[SevenNet-l3i5 (machine-learned potential)] cubic In12Mn in Im-3: energy of formation = 0.04 eV/atom
[DFT-PBEsol] monoclinic Ni3Ca2SrSi6 in C2/m: energy of formation = -0.62 eV/atom
[WC] monoclinic Zn3AsCl3 in Pm: mean electron mass = 0.22 m_e
[DFT-PBEsol] α-quartz SiO2 in P3_221, (0001) plane strained biaxially by -2%: computed band gap = 5.81 eV; vs experiment: unstrained SiO2 (quartz, P3121): band gap = 9.0 eV (approximate)
[DFT-r2SCAN] monoclinic MgAs2P2 in P2_1/c: volume = 21.7 Å³/atom
[DFT (LDA)] tetragonal Ag2MgGeSe4 in I-4, under uniaxial strain of +1.6% in the [100] direction: volume = 24.5 Å³/atom
[SevenNet-0+D3(BJ) (machine-learned potential)] monoclinic Al2InAs2P in Pm: lowest optical phonon at the zone centre (negative if imaginary) = 55.13 cm⁻¹
[GW (G0W0 from r2SCAN)] cubic TaRbF6 in Fm-3m, under uniaxial strain of +1% in the [111] direction: computed band gap = 11.42 eV
[M06-SX] orthorhombic La2SSe2 in Immm: computed band gap = 2.56 eV
[HISS] Li3UO4 in I4/mmm: volume = 10.3 Å³/atom
[DFT-PBEsol] cubic SnCuAgTi in F-43m, using the TiRhCuSn cell parameters (remark: doubtful): net moment = 0.00 μB/atom
[vdW-DF3-opt2] trigonal MoTiSSe3 in P3m1, (0001)-plane biaxial strain: +1.6%, cell clamped out of plane: density of states within about 0.2 eV of the Fermi level = 0.382 states/eV per atom, energy relative to the unstrained cell = 6.183 meV/atom, mean in-plane stress, positive in tension = 3.024 GPa